Simulation summary

Formula  System  Theory  Remark  Indium-115 quadrupolar coupling C_Q [MHz]
low-density amorphous InGaZnO$_{4}$ (4.75 g/cm³)  In atom (bonded to 5 O; 2.83 Å from the defect) at interstitial H (charge +1; as a hydroxyl; nearest metals Ga at 2.5 Å, In at 2.8 Å, In at 2.9 Å, In at 3.0 Å and In at 3.0 Å)  LAK on r2SCAN geometries  such values missed their lab check, which had only other elements; a learned potential made the glass; includes a lasting rearrangement of the glass  434